At the HSE06 + spin-orbit coupling level, AgAl3As2Te2 in P-4m2, tetragonal shows a undoped conductivity over relaxation time (900 K) of 0.0013 ×10¹⁸ per Ω m s.